Calculated properties

1. PtRh4Ti5 (space group P4/mmm), (101) facet, 11.4 Å slab: HSE06 hybrid DFT (remark: doubtful: it includes the strain energy of another functional's geometry) surface formation energy 2.1 J/m^2
2. nickel tantalate (NiTa2O6) (space group P4_2/mnm), (001) facet, 18.0 Å slab: HSE06 hybrid DFT surface formation energy 2.3 J/m^2
3. AuTa8 (space group I4/mmm), (110) facet, 6.8 Å slab: MACE-MPA-0 (machine-learned potential) surface formation energy 2.7 J/m^2
4. B2Ba2CaS6 (space group C2/m), (100) facet, 5.0 Å slab: SevenNet-l3i5 (machine-learned potential) surface formation energy 0.4 J/m^2
5. CsReF6 (space group R-3), (11-20) surface, 4.0 Å film: r2SCAN meta-GGA surface formation energy 0.1 J/m^2
6. MgNi4Sc5 (space group P4/mmm), (101) facet, 12.4 Å slab: r2SCAN meta-GGA surface formation energy 1.7 J/m^2
7. Au3GeSc4 (space group R-3m), (10-10) facet, 4.1 Å slab: HSE06 hybrid DFT (remark: doubtful: it includes the strain energy of another functional's geometry) surface formation energy 1.3 J/m^2
8. ordered Hf0.5Ti0.5N (space group I4_1/amd), (001) facet, 8.7 Å slab: PET-OMat-S (machine-learned potential) surface formation energy 1.1 J/m^2
9. BaMgH4 (space group Cmcm), (110) surface, 7.9 Å film: r2SCAN meta-GGA surface formation energy 0.6 J/m^2
10. La4AgZn2Al (space group R-3m), (10-10) surface, 7.6 Å film: HSE06 hybrid DFT (remark: doubtful: it includes the strain energy of another functional's geometry) surface formation energy 1.0 J/m^2
11. HfSiO4 (space group I41/amd), (110) surface, 9.3 Å film: DFT-LDA (remark: doubtful: it includes the strain energy of another functional's geometry) surface formation energy 1.7 J/m^2
12. BiFeSc4 (space group C2/c), (001) facet, 7.7 Å slab: DFT (PBEsol) surface formation energy 1.4 J/m^2